Calculated properties

tiemannite (mercury selenide), (110)-oriented surface, t_film = 13.0 Å
functional: DFT-LDA
remark: doubtful: it includes the strain energy of another functional's geometry
surface energy: 0.32 J/m²

trigonal tellurium(10-11), t_film = 14.8 Å
functional: revPBE+D3(BJ)
surface energy: 0.93 J/m²